{"formula": "a-InGaZnO4", "case": "Zn atom (bonded to 4 O; 3.48 Å from the defect) at an O vacancy holding one H (charge -1; as H on metal; the missing O was bonded to 1 In and 3 Zn; nearest metals Zn at 1.7 Å, Zn at 1.9 Å, Zn at 2.6 Å, In at 3.1 Å and Ga at 3.3 Å)", "xc": "HSE06 on r2SCAN geometries", "remark": "such values missed their lab check; a learned potential made the glass; metals trap two of the electrons, and in HSE06 such forms are almost never as stable as charge +1", "quadrupole coupling C_Q of ⁶⁷Zn [MHz]": 20.4}